Simulation summary

r2SCAN+U+rVV10 gives triclinic FeOF3 (space group P-1) a V_zz(Fe) of 3.41 ×10²¹ V/m², an asymmetry parameter of the electric field gradient at Fe of 0.92, a V_zz(O) of 14.4 ×10²¹ V/m², an asymmetry parameter of the electric field gradient at O of 0.01, a modulus of the oxygen nuclear quadrupole coupling e²Qq/h of 8.89 MHz and a maximum oxygen nuclear quadrupole resonance (NQR) frequency of 2.67 MHz. r2SCAN+rVV10 shifted to the HSE06 gap gives monoclinic C13H8F2N4S (space group C2/c) a refractive index n_c at 589 nm of 1.69, a refractive index n along [010] at λ = 589 nm of 2.08 and a refractive index at 589 nm normal to the bc plane of 2.22.